Computed values

We ran GGA-PBEsol on a sheet of SnBiSbTe4 (two layers, parallel, Te over Sb) (remark: doubtful) and found that its electron affinity is 4.37 eV.
We ran r2SCAN meta-GGA on a 2D sheet of MoS$_2$ (two monolayers in the same orientation, sulfur above molybdenum) and found that its calculated electronic band gap is 1.30 eV.
When OsAsP [P2$_1$2$_1$2] (2:2 superlattice) is calculated with PET-OMat-S (machine-learned potential), the Hill shear modulus is 114.8 GPa, the E$_{VRH}$ is 285.4 GPa, the Hill-averaged Poisson ratio is 0.244, the polycrystalline longitudinal sound velocity is 5.787 km s⁻¹, the isotropic aggregate V$_S$ is 3.370 km s⁻¹ and the Debye temperature from elastic constants is 439.7 K.
When SrPbBiTaO$_6$ [Amm2] (2:2 superlattice) is calculated with MACE-MPA-0 (machine-learned potential), the formation energy is -2.21 eV/atom.
When AgCuIn2Se4 [I-4] is calculated with PET-OMat-S (machine-learned potential), the formation energy is -0.43 eV/atom.
We ran HSE06@PBE on RbO [Immm] and found that its calculated electronic band gap is 3.58 eV.
We ran optB88-vdW on a 2D sheet of TiSe$_2$ (2L, parallel orientation, Se eclipsing Se) and found that its work function is 5.58 eV.
When KLaTiRuO$_6$ [P4mm] (1:1 superlattice) is calculated with GGA-PBEsol, the electronic DOS in a window of about ±0.4 eV centered on the Fermi energy is 0.337 states/eV per atom.